* HfZr₂Ga₄ intermetallic (Immm, #71): GGA-PBEsol atomic volume 18.1 A^3/atom
* Ta₄W₅ intermetallic (I4/mmm, #139): EAM (force field) C44 122.6 GPa, Poisson's ratio (Voigt–Reuss–Hill average) 0.312, speed of sound (longitudinal, polycrystalline) 4.665 km/s, transverse wave speed cT in a polycrystalline solid 2.440 km/s, Debye temperature ΘD from the average sound velocity 318.1 K
* ZrVS2Se2 (P-3m1): rev-vdW-DF2 atomic volume 21.2 A^3/atom
* AuCu I, -0.8% uniaxial strain along [110]: HSE mean density of states in a window of roughly ±0.2 eV centred on EF 0.232 states/eV per atom
* Ba4SnBr10 (I4/m): HSE a-axis lattice constant 12.06 angstrom, c-axis lattice parameter 7.637 angstrom, density 4.384 g/cm^3, ⟨dNN⟩ 3.250 angstrom
* rubidium potassium silver antimonide (Rb₃K₂AgSb₂) (R-3m, #166): GW (G0W0@HSE06) computed minimum direct band gap 2.095 eV
* HfZr3Co4Pd4In4 (P-43m): r²SCAN mean density of states in a window of roughly ±0.4 eV centred on EF 0.334 states/eV per atom, spin polarisation in the vicinity of the Fermi level 31.49 %, highest spin moment of any atom 1.732 Bohr magnetons
* Nb₂Pd₃Pt₃ intermetallic (Pmmm, #47): AM05 mean density of states in a window of roughly ±0.2 eV centred on EF 0.474 states/eV per atom